Calculated properties

According to DD-RSH-CAM, a calcium-for-germanium substitution in alpha-quartz GeO₂ (remark: this charge state isn't settled) has a shortest Ca–O separation, defect charge -2 of 2.14 Å and a Ca off-site displacement, q = -2 of 0.27 Å.

According to ωB97M-V/SMD//B3LYP-D4, the aqueous oxidation of the Si-H bond of SiH(SiH3)2-H (a cluster model of silicon) by HO2⁻ (no further explicit waters, etchant at 1 mol/L, multistep oxidation) (remark: this method missed its lab check; with so few waters the separated reactants lie too high, so the etchant seems too reactive) has a relative electronic energy of the pre-reactive complex (separated reactants set to zero) of -11.2 kJ mol⁻¹, an electronic energy of TS1 (Si–O bond formation) relative to the isolated reactants of -23.2 kJ mol⁻¹, a ΔE_elec of the intermediate (adduct) vs. separated reactants of -52.3 kJ mol⁻¹ and an E_el(product complex) − E_el(separated reactants) of -470.0 kJ mol⁻¹.

At the r2SCAN on HSE06 geometries level, the nitrogen–selenium complex (N_Si–Se_Si) in Si-I (q = 0, S = 1/2, approximately C_3v symmetry) (remark: the cell is far too small for this state; sensitive to the k-mesh) shows a total spin population on the N atoms of 0.02 electrons, a total spin population on the Se atoms of 0.02 electrons and a total spin population on the Si atoms of 0.96 electrons.

According to r2SCAN+rVV10, an isolated In adatom on H-terminated 4H-SiC(0001) (one H per topmost Si) (remark: may depend on the cell and k-mesh) has a minimum adatom–H distance in the ground-state adsorption geometry of 2.51 Å, a height h at the preferred adsorption site, above the top atom of the clean surface of 1.99 Å, a Bader charge at the lowest-energy site of 0.22 e and an absolute Hirshfeld spin moment of the adatom at its most stable site of 0.63 Bohr magnetons.

According to a mean-field microkinetic model on rev-vdW-DF2 (worse than guessing on published processes), atomic layer deposition (thermal) of nickel on Ni(111) from Ni(iPr-dad)2, first O₂ and then CH₃OH (doses: 10 Pa for 2 s then 100 Pa for 10 s then 100 Pa for 10 s, with 5 s purges, iPr-dad: 1,4-diisopropyl-1,4-diazabutadiene) (remark: this model missed its lab check; may miss an oxide, with no Hubbard U; the model has no sink for the precursor's carbon, so any that stays limits growth; no sign that the precursor is stable; saturation is unsure, as dense layers rebuild the surface; rests on which adsorbates are assumed to crowd each other; the precursor may go on decomposing, so the real window may end far lower; the film may be impure) has a high-temperature end of the ALD window for a scan from 50 to 400 °C of 400 °C.

At the RPBE//rev-vdW-DF2 level, the reaction Ru(cymene)(tmm)* + O* → Ru(CH2C(CH)CH2)(cymene)* + OH* on Ru(0001) precovered with 5.0 O per nm² (1.59 nm² cell, cymene: p-cymene, tmm: trimethylenemethane) shows an E_TS − E_IS, with the reactants adsorbed separately as the initial state of 0.20 eV.

According to HSE, the silicon–vacancy complex (Si_Al–V_N) in 2H-AlN (charge +1, spin 1/2, about Cs symmetry, nucleus: Al with 4 N at 1.87 to 1.92 Å, 3.09 Å from the atom with the most spin, mean of 2 alike) has a ²⁷Al nuclear quadrupole coupling constant (NQCC) of 3.68 MHz, an asymmetry of the EFG tensor of 0.62, a net spin within the atom's Voronoi cell of 0.007 electrons, a site-projected net spin of s character (PAW sphere) of 0.002 electrons, a p-orbital spin population in the atom's PAW sphere of 0.003 electrons and a d-orbital spin population in the atom's PAW sphere of 0.002 electrons.

According to rev-vdW-DF2, HCl adsorbed on Al/Cu-terminated η2-CuAl(001) (axes b < c < a) has a shortest Cl-Al distance (adsorbate Cl, surface Al) of 2.72 Å and a d(Cl–H) in the adsorbate of 1.36 Å.

According to HSE, an antimony-for-titanium substitution in tetragonal TiBaO₃ (#99) (remark: the perfect host is probably unstable at 0 K; a charge may not be stable; the host's gap is unsure; this method missed its lab check) has an E_CBM - E(+1/0) of 0.19 eV and an E_CBM - E(0/−1) of 0.05 eV.

At the r2SCAN+rVV10 level, the band of the antisymmetric C-H stretch of CH3 bonded to N (the lower in wavenumber of 2 such; 2 modes per cell) at the reacting site after the step N-H* + Mo(NtBu)2(NMe2)2 → N-Mo(NtBu)2(NMe2)* + HNMe2 on β-Si₃N₄(0001) with 6.0 NH₂/nm² and 6.0 NH/nm² (supercell cross-section 1.5 nm²) (remark: such values missed their lab check in r2SCAN+rVV10; the product may have lower forms) shows an ω_harm (intensity-weighted mean) of 2988 1/cm, a ν_anh (Morse estimate) of 2849 1/cm and a harmonic frequency of the deuterated isotopologue (D replacing H) of 2209 1/cm.

At the HISS level, the tungsten–vacancy complex (W_Hf–V_Hf) in monoclinic HfO₂ (net spin moment: 2 μB for charge +2, 1 μB for charge +1) (remark: the same atoms are lower as another defect; the pair isn't bound at some charges; this method missed its lab check) shows an E(+2/+1) - E_VBM of 1.50 eV and an E_CBM - E(+2/+1) of 5.08 eV.

At the r2SCAN+rVV10 level, polar orthorhombic Hf₀.₇₅Zr₀.₂₅O₂ (space group 29) with cation-site La at 12.5% and compensating O vacancies on 3.12% of the O sublattice (σ = 0, one Hf₂₁Zr₇La₄O₆₂ SQS supercell, coherent polarization reversal with polar/spacer layer exchange) (remark: the band's highest image may be no saddle) shows a volume per cation at the transition state of 35.24 Å3 and a theoretical VBM–CBM gap (at the transition state) of 3.8 eV.

At the ωB97M-V//ωB97X-D3(BJ) level, the ligand redistribution HfCl₄(g) + GeH₄(g) → HfHCl₃(g) + GeH₃Cl(g) shows an Eckart tunneling coefficient of the highest-lying transition state at 100 °C of 1, an Eckart tunneling coefficient of the highest-lying transition state at 200 °C of 1, an Eckart tunneling coefficient of the highest-lying transition state at 300 °C of 1 and an Eckart tunneling coefficient of the highest-lying transition state at 400 °C of 1.

At the HSE06 on r2SCAN geometries level, an O atom (bonded to 2 In and 1 Ga; 3.86 Å from the defect) at an O vacancy (charge +2; the missing O was bonded to 4 In; nearest metals In at 2.2 Å, In at 2.4 Å, In at 2.5 Å, In at 2.5 Å and In at 3.0 Å) in In-Ga-Zn oxide (amorphous, 3:2:1 metal atomic ratio) (remark: such values missed their lab check; a learned potential made the glass) shows a ¹⁷O quadrupole coupling constant (C_Q) of 5.14 MHz.

According to HSE06 on r2SCAN geometries, an extra Sn atom in organosilicate glass (SiCOH) with one methyl group to each Si (q = +1, midgap Fermi level, mean over the most stable site in each supercell) (remark: not checked against measurements; the glass is a bond-switching model) has a dissolution energy with respect to a free Sn atom of -0.30 eV.

At the HSE06 on r2SCAN geometries level, a Ga atom (bonded to 4 O; 3.97 Å from the defect) at an O vacancy holding two H (charge 0; as two H on metals; the missing O was bonded to 2 Ga and 1 Zn; nearest metals Ga at 1.7 Å, Ga at 2.9 Å, Ga at 3.1 Å, Zn at 3.6 Å and Ga at 3.7 Å) in amorphous Ga-Zn oxide (Ga:Zn = 1:1) (remark: such values missed their lab check; a learned potential made the glass; includes a lasting rearrangement of the glass) shows a NQCC C_Q for Ga-71 of -12.1 MHz.